compound	space group	system	method	remark	result
rutile TiO2	-	(Mg_{Ti}–Mg_{Ti}) defect complex, charge -1, spin 1/2, about C1 symmetry, nucleus: Ti with 6 O at 1.73 to 2.14 Å, 3.98 Å from the atom with the most spin	DD-PBE0 on HSE06 geometries	this charge is never the stable one	isotropic part of the ⁴⁷Ti hyperfine tensor -1.04 MHz; ⁴⁷Ti anisotropic hyperfine coupling b (A∥ = a + 2b) -0.28 MHz; ⁴⁷Ti QCC -31.9 MHz; integrated spin magnetization in the atom's Voronoi volume 0.001 electrons
tetragonal SrTiO3	-	Au_{Ti}, charge -2, spin 1/2, about C1 symmetry, nucleus: Ti with 6 O at 1.84 to 2.07 Å, 3.87 Å from the atom with the most spin	DFT-HSE06	hardly checked against measurements for such a metal; this charge is never the stable one; some of the distortion may be the host's own	isotropic part of the ⁴⁷Ti hyperfine tensor -5.90 MHz; ⁴⁷Ti anisotropic hyperfine coupling b (A∥ = a + 2b) -1.22 MHz
MgO	Fm-3m	(Ti_{Mg}–N_{O}) defect complex, charge +2, spin 1/2, about C2v symmetry, nucleus: Ti with 5 O at 1.98 to 2.01 Å and 1 N at 2.00 Å, part of the defect, 2.0 Å from the atom with the most spin	DFT-HSE06	transition-metal guests' couplings missed their lab check	isotropic part of the ⁴⁷Ti hyperfine tensor 4.93 MHz; ⁴⁷Ti anisotropic hyperfine coupling b (A∥ = a + 2b) -0.19 MHz
diamond-cubic Ge	Fd-3m	Ti_{i}, at the measured lattice, charge +2, spin 1, about C3v symmetry, nucleus: Ti with 10 Ge at 2.57 to 2.93 Å, part of the defect and with the most spin	DD-PBE0 on HSE06 geometries	transition-metal guests' couplings missed their lab check; much of the isotropic part may be the PAW potential's error; the orbital term is left out, and may be large	isotropic part of the ⁴⁷Ti hyperfine tensor 15.9 MHz
monoclinic ZrO2	-	(Ti_{Zr}–La_{Zr}) defect complex, charge -2, spin 1/2, about C1 symmetry, nucleus: Ti with 7 O at 1.92 to 2.66 Å, part of the defect and with the most spin	DD-PBE0 on HSE06 geometries	transition-metal guests' couplings missed their lab check; much of the isotropic part may be the PAW potential's error; the orbital term is left out, and may be large	isotropic part of the ⁴⁷Ti hyperfine tensor 43.3 MHz
wurtzite AlN	-	(Ti_{Al}–Li_{Al}) defect complex, charge +1, spin 1, about C1 symmetry, nucleus: Ti with 4 N at 1.84 to 1.94 Å, part of the defect, 5.0 Å from the atom with the most spin	PBEsol on HSE06 geometries	transition-metal guests' couplings missed their lab check; the ground state is unsure	isotropic part of the ⁴⁷Ti hyperfine tensor -0.36 MHz; ⁴⁷Ti anisotropic hyperfine coupling b (A∥ = a + 2b) 0.08 MHz
BN	F-43m	Ti on B's site, charge 0, spin 1/2, about D2d symmetry, nucleus: Ti with 4 N at 1.85 Å, part of the defect and with the most spin	PBEsol on HSE06 geometries	transition-metal guests' couplings missed their lab check; much of the isotropic part may be the PAW potential's error; the orbital term is left out, and may be large	isotropic part of the ⁴⁷Ti hyperfine tensor 25.7 MHz
monoclinic HfO2	P2_1/c	(Ti_{Hf}–F_{O}) defect complex, charge 0, spin 1/2, on the O site with 3 Hf at a mean 2.08 Å, about C1 symmetry, nucleus: Ti with 6 O at 2.00 to 2.32 Å and 1 F at 2.21 Å, part of the defect and with the most spin	PBEsol on HSE06 geometries	transition-metal guests' couplings missed their lab check; much of the isotropic part may be the PAW potential's error; the orbital term is left out, and may be large	isotropic part of the ⁴⁷Ti hyperfine tensor 36.5 MHz
4H-SiC	-	(Ti_{Si}–P_{C}) defect complex, 4H polytype, charge 0, spin 1/2, on the quasi-cubic site of C and the quasi-cubic site of Si, about Cs symmetry, nucleus: Ti with 4 C at 1.97 to 2.40 Å, 1 P at 2.36 Å and 1 Si at 2.63 Å, part of the defect and with the most spin	DFT-HSE06	transition-metal guests' couplings missed their lab check; not fully relaxed; much of the isotropic part may be the PAW potential's error; the orbital term is left out, and may be large	isotropic part of the ⁴⁷Ti hyperfine tensor 29.3 MHz